tetragonal FeCo2Ni2 (space group P-4m2, tetragonal) was studied in r2SCAN meta-GGA, where its formation energy equals -0.08 eV per atom.

Within learned potential, on a structure that it relaxed and DFT didn't, the monoclinic ScHf8TiN12 (132) surface (space group C2/m, monoclinic) (slab: large) is found to have an adsorption energy of H by a learned potential, on a structure that it relaxed and DFT didn't of -0.14 eV, an adsorption energy of S by a learned potential, on a structure that it relaxed and DFT didn't of -1.28 eV and an adsorption energy of H less that of S by a learned potential, on a structure that it relaxed and DFT didn't of 1.14 eV.

Ge-site Ga in rhombohedral Ge2O3 (space group R-3, rhombohedral) was studied in r²SCAN+rVV10, against HSE06's band edges (remark: relaxed again to a c axis 11% shorter than its try's), where its defect's acceptor level, above the valence-band top equals 0.68 eV and its defect's deepest level, from the nearer band edge equals 0.68 eV.

Within r2SCAN meta-GGA, rhombohedral Hg4Hf5N4 (space group R-3m, rhombohedral) is found to have a bulk modulus of 119 GPa.

Within r2SCAN meta-GGA, Tl4V2O7 (space group P-3m1) is found to have a density of 7.21 g/cm³, an energy above competing phases of -16 meV/atom and a cohesive energy of 4.76 eV/atom. Measurements on Tl4V2O7 (phase not stated) find a density of 8.21 g/cm³ (292 K).

A neutral vacancy on the N sublattice in orthorhombic BaCoN (space group Pnma, orthorhombic) was studied in r2SCAN meta-GGA, where its change of the net moment by a vacancy equals 0.13 μB.

V3GaSi5 (space group P3121) was studied in r2SCAN meta-GGA, where its magnetic moment equals 0.00 μB per atom.

the tetragonal Mn3Pd5CuPb (001) surface (space group P4/mmm, tetragonal) was studied in r2SCAN meta-GGA, where its adsorption energy of whole H2S in r2SCAN equals -0.52 eV.

tetragonal ScPt5Ge (space group P4/mmm, tetragonal) was studied in r2SCAN meta-GGA, where its formation energy equals -0.87 eV per atom.

Within r2SCAN meta-GGA, tetragonal Li2Mg5Ga4Te12 (space group I-4, tetragonal) is found to have a formation energy of -0.80 eV per atom.

monoclinic Zr2GeSeS4 (space group P21/m, monoclinic) was studied in HSE06 hybrid DFT, where its formation energy equals -1.37 eV per atom.

Within r2SCAN meta-GGA, tetragonal Na2ScHf2As3S2 (space group I4/mmm, tetragonal) is found to have a magnetic moment of 0.00 μB per atom.

hexagonal LiBaSrBiSe (space group P63mc, hexagonal) was studied in r2SCAN meta-GGA, where its magnetic moment equals 0.00 μB per atom.

TiMn (space group Pm-3m) was studied in r2SCAN meta-GGA, where its bulk modulus equals 92 GPa.

monoclinic Pb5Sn5Se9S (space group Cm, monoclinic) (scheme: MBD-FI, parts: layers) was studied in HSE06+MBD-FI, where its exfoliation energy in HSE06+MBD-FI equals 29.0 meV/Å².

Within r2SCAN meta-GGA, orthorhombic CeHf2N4 (space group Pnma, orthorhombic) is found to have a shear modulus of 108 GPa and a Young's modulus of 275 GPa.